Simulation summary

HSE06 predicts that the P-O pair (P_Si–O_i) in beta-silicon nitride (minimum-energy configuration at every charge state) (remark: not checked against measurements) has a variation in defect formation energy with Fermi level at the top of the valence band, charge state -1, isotropic volume change of -1.5% of 45 meV, a variation in defect formation energy with Fermi level at the top of the valence band, charge state -1, isotropic volume change of +1.5% of -54 meV, a formation energy at -2% (001) biaxial strain relative to the unstrained crystal, charge state -1, Fermi level at the valence band maximum of 285 meV, a formation energy at +2% (001) biaxial strain relative to the unstrained crystal, charge state -1, Fermi level at the valence band maximum of -393 meV, a ΔE_form (-1% strain, uniaxial stress ∥ [100], q = -1, EF at VBM, most stable orientation) of 23 meV and a ΔE_form (+1% strain, uniaxial stress ∥ [100], q = -1, EF at VBM, most stable orientation) of -72 meV.

binary-encounter-Bethe (BEB) theory on Hartree-Fock orbitals with an ωB97M-V threshold predicts that gaseous SiOF(OH) (name: fluoro(hydroxo)oxosilicon) (remark: not checked against measurements) has a σ_ion (total, electron impact, 12 eV) of 0.0593 Å², a σ_ion (total, electron impact, 15 eV) of 0.479 Å², a σ_ion (total, electron impact, 20 eV) of 1.43 Å², a σ_ion (total, electron impact, 30 eV) of 3.42 Å², a σ_ion (total, electron impact, 50 eV) of 5.45 Å² and a σ_ion (total, electron impact, 70 eV) of 6.22 Å².

rev-vdW-DF2 gives an ordered monolayer of the thiol C11H24S (R-SH → RS* + ½ H2, R = undecyl) on bare Au(111) (4.58 molecules per nm², 1 per cell) (remark: this kind of calculation missed its lab check; without the metal adatoms that real thiolates bind; such changes were mostly too negative; without the herringbone reconstruction) a ΔΦ of -1.50 eV.

PBEsol predicts that wurtzite GaN with La on 8.33% of the cation sites ((0001) film at +3% biaxial strain, one quasi-random Ga44La4N48 cell) (remark: not checked against measurements) has an electromechanical coupling coefficient k_t² of 4.8 %.